## oxygen vacancy (V_O) close to the interface between amorphous Al₂O₃ and amorphous SiO₂, 2-coordinated site (all Si) in amorphous SiO₂, 4.7 Å away from interface 1
r2SCAN results
remark: one site in one model; a metastable level in HSE06; a lower state of another sort isn't counted; the same calculation in HSE06 missed its lab check
+2/+1 CTL referenced to the VBM of amorphous Al₂O₃: 2.62 eV
+1/0 CTL referenced to the VBM of amorphous Al₂O₃: 0.04 eV